First-principles data

Sc₂VAsO₈ (I4̄) was studied in HSE (remark: doubtful), where its hole mass (harmonic mean over directions) equals 2.465 m_e.
Within r²SCAN+rVV10, rhombohedral boron nitride ([11̄00], [112̄0] shear strain component = +4.5%) (remark: doubtful) is found to have a hole mass (harmonic mean over directions) of 0.927 m_e.
C₃H₅AuFN (P2₁/m) was studied in r²SCAN+D3(BJ), where its hole mass (harmonic mean over directions) equals 2.134 m_e.
CsHSe (P2₁/m) was studied in PBEsol+D4, where its hole mass (harmonic mean over directions) equals 0.793 m_e.
Within MS2, NaBeSb (P4/nmm) (lattice fixed to that of NaBeAs) is found to have a hole mass (harmonic mean over directions) of 0.215 m_e.
Within r²SCAN, Cd2ZnO2Cl2 (C2/m) (remark: doubtful) is found to have a hole mass (harmonic mean over directions) of 2.125 m_e.
A-type Y2O3 (P-3m1) (-1% uniaxial strain along [11-20]) was studied in GLLB-SC, where its hole mass (harmonic mean over directions) equals 1.049 m_e.
Within HSE, NaCdCl₃ (R3̄) (lattice fixed to that of NaCdBr₃) (remark: doubtful) is found to have a hole mass (harmonic mean over directions) of 2.773 m_e.
NaAgTa₂N₄ (C2) (C2 ordering) was studied in GGA-PBEsol (remark: doubtful: it relaxed to a cell whose proportions differ from the given one's by over 8%), where its hole mass (harmonic mean over directions) equals 1.777 m_e and its energy relative to the I-4 order equals 1.078 meV/atom.
Within HLE16, Cs₂TlCl₅ (I4mm) is found to have a hole mass (harmonic mean over directions) of 3.542 m_e.
Ga₄AlN₂As₃ (Imm2) was studied in r²SCAN (remark: doubtful), where its hole mass (harmonic mean over directions) equals 0.156 m_e.
HP1-SiS2 (P21/c) (-3.6% uniaxial strain along [001]) was studied in rev-vdW-DF2, where its hole mass (harmonic mean over directions) equals 1.233 m_e, its energy relative to the unstrained cell equals 4.746 meV/atom and its uniaxial stress, positive in tension equals -1.790 GPa.